DFT results

compound & symmetry & case & functional & remark & result \\
\hline
SrGeO$_4$H$_2$ & I-42d & - & r2SCAN & - & largest electronic linear electro-optic coefficient r^el 0.31 pm/V \\
GaAlSb2 & P-4m2 & - & r2SCAN with spin–orbit coupling & The undoped crystal's own electrons and holes change the coefficient by 10 μV/K or more up to 10¹⁸ per cm³ at 600 K and up to 10¹⁹ at 900 K, and the second set's often at heavier doping and lower temperature too. Those values hang on the gap, and on giving electrons and holes the same relaxation time. r2SCAN usually makes a gap too narrow. HSE06 gives these bands a gap of 0.86 eV & intrinsic Seebeck coefficient along the a axis at room temperature -407 μV K⁻¹; intrinsic Seebeck coefficient along the a axis at 600 K -224 μV K⁻¹; intrinsic Seebeck coefficient along the a axis at 900 K -167 μV K⁻¹; intrinsic c-axis thermopower at room temperature -427 μV K⁻¹; intrinsic c-axis thermopower at 600 K -214 μV K⁻¹; intrinsic c-axis thermopower at 900 K -142 μV K⁻¹ \\
AgMgP$_2$O$_7$ & C2 & - & r2SCAN & - & total magnetic moment per atom 0.00 μB per atom \\
Zn$_4$B$_6$O$_{13}$ & I-43m & electron transport & HSE06 with spin–orbit coupling & - & absolute Seebeck coefficient S(T = 300 K) at doping level N = 1e+18 cm⁻³ -436 μV K⁻¹; absolute Seebeck coefficient S(T = 300 K) at doping level N = 1e+19 cm⁻³ -243 μV K⁻¹; absolute Seebeck coefficient S(T = 300 K) at doping level N = 1e+20 cm⁻³ -87 μV K⁻¹; absolute Seebeck coefficient S(T = 300 K) at doping level N = 1e+21 cm⁻³ -20 μV K⁻¹ \\
TmPS & Pnma & - & r2SCAN & - & average on-site force constant of Tm 139 N/m; average on-site force constant of P 152 N/m; average on-site force constant of S 136 N/m \\
Sr2Zn3(PO4)2(TeO3)2 & P21/c & holes & r2SCAN with spin–orbit coupling & The holes are so heavy that they may hop rather than move in bands, which the calculation assumes & maximum power factor divided by relaxation time at room temperature 5.6 ×10¹⁰ W/(m K² s); maximum power factor divided by relaxation time at 600 K 5.1 ×10¹⁰ W/(m K² s); maximum power factor divided by relaxation time at 900 K 5.0 ×10¹⁰ W/(m K² s) \\
LiSrN & P4$_2$/mmc & - & r2SCAN & - & shortest Li–N distance 1.96 angstrom; shortest Sr–N distance 2.63 angstrom \\
CuMg$_2$O$_3$ & C2/m & T/K = 600 & r2SCAN & - & phonon frequency at 50% of cumulative κ$_{lat}$ (grain size 100 nm) 139 cm^-1; phonon frequency at 90% of cumulative κ$_{lat}$ (grain size 100 nm) 414 cm^-1 \\
Zn2GeSiN4 & I-4 & electrons & r2SCAN with spin–orbit coupling & - & absolute Seebeck coefficient S(T = 900 K) at doping level N = 1e+18 cm⁻³ -469 μV K⁻¹; absolute Seebeck coefficient S(T = 900 K) at doping level N = 1e+19 cm⁻³ -274 μV K⁻¹; absolute Seebeck coefficient S(T = 900 K) at doping level N = 1e+20 cm⁻³ -109 μV K⁻¹ \\
Na$_2$Co(HPO$_3$)$_2$ & P2$_1$2$_1$2$_1$ & - & HSE06 & - & high-frequency dielectric constant 2.56; optical refractive index 1.60; double refraction 0.032; reflectance in the transparent region below the gap 0.053; electronic polarizability α$_e$ 12.1 Å³ per formula unit \\
α-SnS & Pnma & holes & HSE06 with spin–orbit coupling & - & absolute Seebeck coefficient S(T = 600 K) at doping level N = 1e+18 cm⁻³ 594 μV K⁻¹; absolute Seebeck coefficient S(T = 600 K) at doping level N = 1e+19 cm⁻³ 397 μV K⁻¹; absolute Seebeck coefficient S(T = 600 K) at doping level N = 1e+20 cm⁻³ 205 μV K⁻¹; absolute Seebeck coefficient S(T = 600 K) at doping level N = 1e+21 cm⁻³ 65 μV K⁻¹ \\
BiSbSe$_3$ & Pnma & - & r2SCAN+rVV10 & - & c$_V$(298 K) 0.214 kJ/(kg K) \\
WMo3Se8 & P-6m2 & - & r2SCAN with spin–orbit coupling & The undoped crystal's own electrons and holes change the coefficient by 10 μV/K or more up to 10¹⁸ per cm³ at 900 K, and the second set's often at heavier doping and lower temperature too. Those values hang on the gap, and on giving electrons and holes the same relaxation time. r2SCAN usually makes a gap too narrow & intrinsic Seebeck coefficient along the a axis at 600 K -59 μV K⁻¹; intrinsic Seebeck coefficient along the a axis at 900 K -17 μV K⁻¹ \\
RbNd2CuS4 & Cmcm & - & r2SCAN & - & c$_V$(298 K) 0.331 kJ/(kg K) \\
perovskite YTiO$_3$ & - & T/K = 300 & r2SCAN+U & - & a-axis lattice thermal conductivity 6.3 W/mK; b-axis lattice thermal conductivity 5.8 W/mK; κ$_L$ along c 5.9 W/mK \\
hexagonal germanium selenide & - & - & r2SCAN+rVV10 & - & centroid of the Ge-projected phonon DOS 141 cm^-1; centroid of the Se-projected phonon DOS 136 cm^-1 \\
TaMnIrAl & F-43m & T/K = 600 & r2SCAN & - & phonon frequency at 50% of cumulative κ$_{lat}$ (grain size 100 nm) 99 cm^-1; phonon frequency at 90% of cumulative κ$_{lat}$ (grain size 100 nm) 171 cm^-1 \\
SrBi$_6$O$_4$(PO$_4$)$_4$ & P-1 & T/K = 300 & r2SCAN & - & phonon frequency at 50% of cumulative κ$_{lat}$ (grain size 100 nm) 42 cm^-1; phonon frequency at 90% of cumulative κ$_{lat}$ (grain size 100 nm) 260 cm^-1 \\
NaNbSe2 & P63/mmc & at 300 K & r2SCAN & - & phonon frequency below which 50% of the heat is carried 90 cm^-1; phonon frequency below which 90% of the heat is carried 164 cm^-1 \\
Ba$_2$ScAlTe$_5$ & Cmc2$_1$ & - & HSE06 & - & high-frequency dielectric constant 6.91; optical refractive index 2.63; double refraction 0.119; reflectance in the transparent region below the gap 0.201; electronic polarizability α$_e$ 48.9 Å³ per formula unit \\
Sr$_2$Ga$_2$SiO$_7$ & P2$_1$ & - & r2SCAN & - & maximum thickness-shear-mode (TSM) coupling coefficient k² 0.8 %; maximum e$_{31}$,f of a clamped film 0.23 C/m²; largest energy harvesting figure of merit e$_{31}$,f²/ε 0.63 GPa \\
Ba$_3$SnO$_5$ & I4/mcm & mobile holes (h⁺) & HSE06 with spin–orbit coupling & - & absolute Seebeck coefficient S(T = 600 K) at doping level N = 1e+18 cm⁻³ 798 μV K⁻¹; absolute Seebeck coefficient S(T = 600 K) at doping level N = 1e+19 cm⁻³ 600 μV K⁻¹; absolute Seebeck coefficient S(T = 600 K) at doping level N = 1e+20 cm⁻³ 401 μV K⁻¹; absolute Seebeck coefficient S(T = 600 K) at doping level N = 1e+21 cm⁻³ 202 μV K⁻¹ \\
BaSrZnP2 & Cmc21 & at 300 K & r2SCAN+rVV10 & - & lattice thermal conductivity κ$_L$ of an individual 100 nm crystallite along the a axis 1.7 W/mK; b-axis lattice thermal conductivity of a single 100 nm grain 0.83 W/mK; κ$_L$ along c in a single 100 nm grain 1.2 W/mK \\
TiZnCu$_2$S$_4$ & I$\bar{4}$2m & - & HSE06 with spin–orbit coupling & - & intrinsic σ/τ along the a axis at 900 K 0.00059 ×10¹⁸ per Ω m s; ratio of c-axis electrical conductivity to relaxation time at 900 K without doping 0.00012 ×10¹⁸ per Ω m s \\